Calculated properties

Calculations on triclinic AgAs₄LuO₁₂ (space group P1̄) with GGA-PBEsol yield an electron effective mass of 0.43 m_e.
With SevenNet-l3i5 (machine-learned potential), we obtain for trigonal ordered Mg₀.₅Zn₀.₅O (space group P3m1) a VRH shear modulus G of 42.77 GPa, a Young's modulus (Voigt–Reuss–Hill average) of 114.7 GPa and an E − E(Pmn21) of -17.18 meV atom⁻¹.
With r²SCAN, we obtain for orthorhombic S₂Si (external pressure of 2 GPa) a calculated lowest direct bandgap of 3.221 eV.
With PBE+U, we obtain for trigonal EuIr₂P₂ (space group P3₂21) an atomic volume of 19 A^3/atom.
Calculations on monoclinic O₄ScTa (space group C2/c) with GGA-PBEsol yield an E − E(P4̄m2) of -73.28 meV atom⁻¹.
With GGA-PBEsol, we obtain for orthorhombic ordered Cd₀.₇₅Zn₀.₂₅S (space group Cmmm) (in the unit cell of Cd₃ZnSe₄) a calculated lowest direct bandgap of 0.352 eV.
With GGA-PBE, we obtain for hexagonal Be₃O₄Sr (space group P6̄2c) (remark: without LO-TO splitting) an ω_max(Γ) of 959 cm-1.
Calculations on rhombohedral AuF₂H₂Sc (space group R3m) with rev-vdW-DF2 yield a calculated electronic band gap of 0.0 eV.
With r²SCAN, we obtain for rhombohedral Ga₂InO₆Sc (space group R3) (+0.75% biaxial strain parallel to (0001)) an E_strain of 1.532 meV atom⁻¹ and an average of the two in-plane principal stresses (tension taken as positive) of 3.132 GPa.
Calculations on LiCdPO4 (space group Pnma) (-2.25% uniaxial strain along [100], other dimensions held) with GGA-PBEsol yield an E_strain of 2.625 meV atom⁻¹ and an applied uniaxial stress (σ > 0 for tension) of -2.765 GPa.
With GGA-PBE, we obtain for tetragonal LaO₄YZn (space group I4mm) an electron effective mass of 0.59 m_e.
Calculations on tetragonal ordered Ta₀.₅Nb₀.₅Se₄ (space group P422) with revPBE yield an atomic volume of 24 A^3/atom.
Calculations on tetragonal PbSnTe₂ (space group P4/mmm) (-0.75% [100] uniaxial strain) with vdW-DF yield an E_strain of 0.211 meV atom⁻¹ and an applied uniaxial stress (σ > 0 for tension) of -0.300 GPa.
Calculations on tetragonal perovskite BaO₃Ti (-2% [001] uniaxial strain) with GGA-PBE yield an average transverse strain of 0.433 %.
Calculations on a sheet of MnBr2 (on the lattice of MnCl2) with r²SCAN yield a highest spin moment of any atom of 4.495 Bohr magnetons.
Calculations on monoclinic GeO₈SiZr₂ (space group Cm) with GLLB-SC (remark: doubtful) yield an electron effective mass of 0.89 m_e.
Calculations on trigonal GaGeHSr (space group P3m1) (+1% biaxial strain parallel to (101̄0)) with GGA-PBE yield a lattice parameter c of 5.079 angstrom, a crystallographic density Dx of 4.774 g/cm³, a ⟨dNN⟩ of 2.162 angstrom, a distance from hydrogen to the closest atom in its first coordination shell of 1.808 angstrom, a maximum first-shell H–neighbour separation r_max of 1.808 angstrom and a strain component in the direction normal to (101̄0) of -0.449 %.
Calculations on tetragonal Al₂LaO₆Y (space group I4̄2m) (+2.4% biaxial strain parallel to (001)) with HSE06@PBE yield a calculated electronic band gap of 5.6 eV.
Calculations on cubic perovskite BaO₃Zr (-0.8% [110] uniaxial strain) with vdW-DF-cx (remark: doubtful) yield a directional harmonic mean hole mass ⟨1/mh*⟩⁻¹ of 1.181 m_e.
With GGA-PBEsol, we obtain for monoclinic Br₃Cl₃Cs₂Cu₂ (space group Cm) (+0.8% [010] uniaxial strain) a highest spin moment of any atom of 0.459 Bohr magnetons.
Calculations on trigonal ordered In₀.₅Al₀.₅N (space group P3m1) (-2% biaxial strain parallel to (0001)) with GGA-PBE (remark: without LO-TO splitting) yield an ω_max(Γ) of 712 cm-1.
Calculations on rhombohedral B₃C₃Ce (space group R3m) with GGA-PBEsol yield an atomic volume of 9 A^3/atom.
Calculations on α-GeTe (space group R3m) (-1.6% biaxial strain in the (0001) plane) with GGA-PBEsol yield a lowest zone-centre optic mode frequency (negative when imaginary) of 92.54 cm-1.
With GGA-PBEsol, we obtain for trigonal Ba₂HfSe₆Ti (space group P3̄m1) (+3% [0001] uniaxial strain) a length of lattice vector a of 6.989 angstrom, a lattice parameter c of 6.272 angstrom, a crystallographic density Dx of 6.101 g/cm³, a ⟨dNN⟩ of 2.765 angstrom, a distance from barium to the closest atom in its first coordination shell of 3.496 angstrom and a maximum first-shell Ba–neighbour separation r_max of 3.837 angstrom.
Calculations on monoclinic AlIn₃N₈Sc₂Y₂ (space group P2) (-1.5% [001] uniaxial strain) with GGA-PBE yield a calculated electronic band gap of 1.1 eV.
Calculations on trigonal CaGaGeH (space group P3m1) (-1% biaxial strain parallel to (0001)) with r²SCAN (remark: without LO-TO splitting) yield an ω_max(Γ) of 1244 cm-1.
Calculations on Ga2AlAs3 (space group P3m1) (+2.4% biaxial strain in the (0001) plane, other dimensions held) with HSE06 yield a calculated lowest direct bandgap of 1.095 eV.
Calculations on tetragonal Al₂BaO₆Zr (space group P4/mmm) with HSE06@PBE yield a calculated lowest direct bandgap of 4.059 eV.
Calculations on rhombohedral ordered Sc₀.₈In₀.₂N (space group R3̄m) (-1% [112̄0] uniaxial strain) with LDA (remark: doubtful: the gap is so narrow that the bands may be inverted) yield an electron effective mass of 0.34 m_e.
Calculations on rhombohedral ClIO₈Pd (space group R3) with LDA yield an atomic volume of 13 A^3/atom.
With RPBE, we obtain for NiAg2Al3 (space group P4/mmm) (+0.75% biaxial strain in the (001) plane) a N(E) within ~0.2 eV of EF of 0.261 states/eV per atom.
With SCAN, we obtain for In5BSbPAs4 (space group Pm) (remark: doubtful: it includes the strain energy of another functional's geometry) a formation energy per atom of -0.1 eV atom⁻¹.